Compound, Symmetry, Case, Theory, Remark, Result
"h-BN (monolayer, free-standing), defect: N_B", -, -, HSE06, "such sites, shapes and spins missed their lab check", net spin moment (charge +1) 1 μB; net spin moment (charge 0) 0.0 μB; net spin moment (charge -1) 1 μB
4H-carborundum, P6₃mc, "N-N pair (Nᵢ–Nᵢ), 4H polytype, charge -1, spin 1/2, about C1 symmetry, nucleus: Si with 4 C at 1.85 to 1.90 Å, 2.52 Å from the atom with the most spin", HSE06, this charge is never the stable one; the isotropic part lacks core polarization, principal ²⁹Si hyperfine value (smallest in size) -115 MHz; principal ²⁹Si hyperfine value (middle in size) -115 MHz; principal ²⁹Si hyperfine value (largest in size) -150 MHz
the gas-phase reaction CH3CH2CH2N(CH3)CH3 → CH3CH2CH2 + N(CH3)2, -, -, RPBE//PBE0-D3(BJ), not checked against measurements, reaction enthalpy at 298 K 261.0 kJ/mol
amorphous InGaZnO_x (In/Ga/Zn molar ratio 5/1/3), -, interstitial H (charge +1), r2SCAN, "not checked against measurements; a learned potential made the glass; without the cell's charged background, about 0.2 eV higher per unit of positive charge; with the core hole its sign may differ; some sites aren't minima in HSE06; some sites include a lasting rearrangement of the glass", "initial-state O 1s binding-energy shift (averaged over the O other than a hydroxyl's within 4 Å of the defect, relative to the same atoms without it, mean over 16 sites) 0.08 eV; initial-state O 1s binding-energy shift (averaged over the O other than a hydroxyl's within 4 Å of the defect, relative to the same atoms without it, lowest of 16 sites) -0.13 eV; initial-state O 1s binding-energy shift (averaged over the O other than a hydroxyl's within 4 Å of the defect, relative to the same atoms without it, highest of 16 sites) 0.16 eV"